{"formula": "MnFeAsO₆", "sg": "#113", "xc": "r2SCAN+U", "formation energy with respect to competing phases [meV atom⁻¹]": 24}
{"formula": "delafossite CuGaO2", "sg": "R-3m", "case": "no spin", "experimental value": "CuGaO2 (R-3m): density = 6.034 g/cm³ (X-ray)", "xc": "r2SCAN", "volumetric mass density [g/cm³]": 6.30, "energy of cohesion [eV atom⁻¹]": 4.61}
{"formula": "Ag4P2O7", "sg": "Fmm2", "experimental value": "Ag4P2O7 (phase not stated): density = 5.306 g/cm³ (280.7 K)", "xc": "r2SCAN", "volumetric mass density [g/cm³]": 5.22}
{"formula": "double perovskite Sr₂CaUO₆", "xc": "r2SCAN+U", "cell volume per atom [A^3/atom]": 15.3}
{"formula": "wurtz-stannite Li₂CdSnS₄", "xc": "HSEsol", "formation energy [eV atom⁻¹]": -0.97}
{"formula": "La2ThFeSb6", "sg": "C2", "xc": "r2SCAN", "cell volume per atom [A^3/atom]": 29.0}
{"formula": "Nb2N3", "sg": "Pnma", "xc": "PBEsol", "net spin moment [μB per atom]": 0.00}
{"formula": "K₂Li₂GeO₄", "sg": "#2", "xc": "r2SCAN", "formation energy [eV atom⁻¹]": -2.00}